With PBE+U, we obtain for KAlV3O8 [Cm] an energy of formation of -2.60 eV per atom. Calculations on HfTa3Si4 [Pmm2] with PET-OMat-S (machine-learned potential) yield an energy of formation of -0.30 eV per atom. Calculations on Li2TeO4 [Cmcm] with MACE-MPA-0 (machine-learned potential) yield an energy of formation of -1.57 eV per atom. Calculations on Ba2Hf2Se3Te3 [P-6m2] with MACE-MPA-0 (machine-learned potential) yield an energy of formation of -1.36 eV per atom. With AM05, we obtain for Zn2TiMnO6 [P4/mmm] (remark: not the ground state; doubtful: it includes the strain energy of another functional's geometry) an energy of formation of -1.56 eV per atom. With MACE-MPA-0 (machine-learned potential), we obtain for In3GaAs4 [P3m1] an energy of formation of -0.26 eV per atom. With rSCAN, we obtain for Ba2SnTiO6 [P4/mmm] (initially P4/mmm) (remark: doubtful: it includes the strain energy of another functional's geometry) an energy of formation of -2.94 eV per atom. Calculations on Au3Ga3Sb2 [Pmm2] with DFT (PBE) yield an energy of formation of -0.07 eV per atom. With SevenNet-0 (machine-learned potential), we obtain for Hg2Au2O5 [P-3m1] (remark: doubtful: it includes the strain energy of another functional's geometry) an energy of formation of 0.05 eV per atom. Calculations on In7P4As3 [Cm] with DFT (PBEsol) yield an energy of formation of -0.20 eV per atom. Calculations on MgZnO2 [Amm2] with PBE+D3(BJ) (remark: doubtful: it includes the strain energy of another functional's geometry) yield an energy of formation of -2.03 eV per atom. Calculations on La5LuO9 [R3] with MACE-MPA-0 (machine-learned potential) yield an energy of formation of -3.60 eV per atom. Calculations on TlGaS2 [P-6m2] with SevenNet-0 (machine-learned potential) (remark: doubtful: it includes the strain energy of another functional's geometry) yield an energy of formation of -0.35 eV per atom. Calculations on 4H-GeC [P63mc] (initially P63mc) with r2SCAN meta-GGA yield an energy of formation of 0.31 eV per atom. With DFT (PBE), we obtain for Ta2NbP3 [P-6] an energy of formation of -0.40 eV per atom. With DFT (PBE), we obtain for Na2Mg2CO [R3m] an energy of formation of -0.24 eV per atom. With MACE-MPA-0 (machine-learned potential), we obtain for Hf3Co3GeSi2 [P-6] an energy of formation of -0.75 eV per atom. With PET-MAD-S 1.6 (machine-learned potential), we obtain for Pb2SSe [C2/m] an energy of formation of -0.69 eV per atom. With PET-OMat-S (machine-learned potential), we obtain for LaScSb4 [Amm2] an energy of formation of -0.66 eV per atom. Calculations on WSi [P-6m2] with rSCAN yield an energy of formation of -0.05 eV per atom. As measured, NbO2 (I41/a) has a formation enthalpy of -795.7 kJ/mol (298 K). Calculations on NbO2 [Pa-3] with r2SCAN meta-GGA yield an energy of formation of -2.55 eV per atom. Calculations on YScAl2As4 [R-3m] with PET-OMAD-S (machine-learned potential) yield an energy of formation of -0.81 eV per atom. Calculations on SrCu2As2 [P-3m1] with DFT (PBEsol) yield an energy of formation of -0.41 eV per atom. Calculations on In3Ag5O4 [Pm] with DFT (PBEsol) yield an energy of formation of -0.39 eV per atom. Calculations on TbCo2P2 [P4/nmm] with DFT (PBE) yield an energy of formation of -1.02 eV per atom. As measured, LaAlO3 (perovskite, R-3c) has a formation enthalpy of -1801.6 kJ/mol (298 K). With MACE-MPA-0+D3(BJ) (machine-learned potential), we obtain for cubic perovskite LaAlO3 an energy of formation of -3.58 eV per atom. Calculations on CoNi3Si4 [R3] with WC (remark: doubtful: it includes the strain energy of another functional's geometry) yield an energy of formation of -0.54 eV per atom. With PET-OMat-S (machine-learned potential), we obtain for Zn2SnS3 [P-3m1] an energy of formation of -0.43 eV per atom. With DFT (PBEsol), we obtain for Ta2VP3 [P-6] an energy of formation of -0.35 eV per atom. With DFT (PBEsol), we obtain for Na3NbS4 [P-43m] an energy of formation of -1.04 eV per atom. With DFT (PBE), we obtain for a sheet of TaWS4 an energy of formation of -0.92 eV per atom. With r2SCAN meta-GGA, we obtain for AgGaO2 [P3m1] (remark: doubtful: it includes the strain energy of another functional's geometry) an energy of formation of -1.09 eV per atom.